{"formula": "rhombohedral Bi", "case": "(11-20) facet, 4.5 Å thick layer", "xc": "DFT-PBEsol", "near-Fermi-level density of states (DOS, window half-width ≈ 0.2 eV) [states/eV per atom]": 0.354}
{"formula": "NiFeB2", "sg": "Amm2", "case": "(010) facet, 7.1 Å thick layer", "xc": "RPBE", "near-Fermi-level density of states (DOS, window half-width ≈ 0.2 eV) [states/eV per atom]": 0.520, "degree of spin polarisation around EF [%]": -13.70, "largest on-site spin moment [μ_B]": 2.135}
{"formula": "ZnSnSeTe", "sg": "R3m", "xc": "DFT-PBE", "near-Fermi-level density of states (DOS, window half-width ≈ 0.2 eV) [states/eV per atom]": 0.202, "average vF [10⁵ m/s]": 6.433}
{"formula": "NiCoFe", "sg": "Imm2", "case": "(010) facet, 5.3 Å thick layer", "xc": "DFT-PBEsol", "near-Fermi-level density of states (DOS, window half-width ≈ 0.2 eV) [states/eV per atom]": 1.241, "degree of spin polarisation around EF [%]": -69.05, "largest on-site spin moment [μ_B]": 2.818}
{"formula": "CoMnS2", "sg": "P-3m1", "case": "(10-10) facet, 5.7 Å thick layer", "xc": "DFT-PBE", "near-Fermi-level density of states (DOS, window half-width ≈ 0.2 eV) [states/eV per atom]": 0.700, "degree of spin polarisation around EF [%]": 33.55, "largest on-site spin moment [μ_B]": 1.894}
{"formula": "Zr2N", "sg": "P42/mnm", "case": "(100) facet, 5.4 Å thick layer", "xc": "DFT-PBEsol", "near-Fermi-level density of states (DOS, window half-width ≈ 0.2 eV) [states/eV per atom]": 1.298}
{"formula": "hcp Ru", "sg": "P63/mmc", "xc": "DFT-PBE", "near-Fermi-level density of states (DOS, window half-width ≈ 0.2 eV) [states/eV per atom]": 0.796, "average vF [10⁵ m/s]": 6.571}
{"formula": "Co2NiSi6", "sg": "Immm", "xc": "DFT-PBE", "near-Fermi-level density of states (DOS, window half-width ≈ 0.2 eV) [states/eV per atom]": 0.222}
{"formula": "CuAl", "sg": "R-3m", "case": "(10-10) facet, 4.8 Å thick layer", "xc": "DFT-PBEsol", "near-Fermi-level density of states (DOS, window half-width ≈ 0.2 eV) [states/eV per atom]": 0.470}
{"formula": "PtHfGe2", "sg": "Pmn21", "case": "(100) facet, 5.8 Å thick layer", "xc": "DFT-r2SCAN", "remark": "doubtful", "near-Fermi-level density of states (DOS, window half-width ≈ 0.2 eV) [states/eV per atom]": 0.251}
{"formula": "AuPt3", "sg": "C2/c", "xc": "PW91", "near-Fermi-level density of states (DOS, window half-width ≈ 0.2 eV) [states/eV per atom]": 1.220}
{"formula": "RuCoNi", "sg": "P3m1", "xc": "DFT-PBEsol", "near-Fermi-level density of states (DOS, window half-width ≈ 0.2 eV) [states/eV per atom]": 1.436, "average vF [10⁵ m/s]": 2.987, "degree of spin polarisation around EF [%]": -19.95, "Hill shear modulus [GPa]": 125.0, "VRH Young's modulus [GPa]": 322.4, "second-order elastic constant C11 [GPa]": 469.3}
{"formula": "Ta4C5", "sg": "I4/m", "case": "(001) facet, 8.8 Å thick layer", "xc": "optB86b-vdW", "near-Fermi-level density of states (DOS, window half-width ≈ 0.2 eV) [states/eV per atom]": 0.409}
{"formula": "PtNiGe2", "sg": "Pmn21", "xc": "DFT-PBEsol", "near-Fermi-level density of states (DOS, window half-width ≈ 0.2 eV) [states/eV per atom]": 0.318}
{"formula": "Ga3N2As", "sg": "I-4m2", "case": "(100) facet, 7.0 Å thick layer", "xc": "PBE+D3", "near-Fermi-level density of states (DOS, window half-width ≈ 0.2 eV) [states/eV per atom]": 0.093}
{"formula": "Cu3Au-type Rh3Hf", "case": "(111) facet, 9.1 Å thick layer", "xc": "AM05", "near-Fermi-level density of states (DOS, window half-width ≈ 0.2 eV) [states/eV per atom]": 1.045}